Simulation summary

Calculations on ordered Bi2S0.5Te2.5 in Cm, #8 with GLLB-SC yield a calculated band gap of 1.00 eV.